Computed values

At the HSE06 hybrid DFT level, AgNa₂PoF (P4/mmm, tetragonal) (remark: doubtful: it includes the strain energy of another functional's geometry) shows an energy of mixing from Na3PoF and Ag3PoF in the Pm-3m structure of -41.90 meV/atom.
At the PBEsol+SOC level, NaAg2PoF (P4/mmm) (remark: doubtful: it includes the strain energy of another functional's geometry) shows an energy of mixing from Na3PoF and Ag3PoF in the Pm-3m structure of -32.48 meV/atom.
At the HSE06 hybrid DFT level, Ag₅NaPo₂F₂ (I4/mmm, tetragonal) (remark: doubtful: it includes the strain energy of another functional's geometry) shows an energy of mixing from Na3PoF and Ag3PoF in the Pm-3m structure of -20.49 meV/atom.